DD-RSH-CAM predicts that P2O5 [C2221] has a computed lowest direct band-to-band transition energy minus band gap in DD-RSH-CAM of 0.01 eV.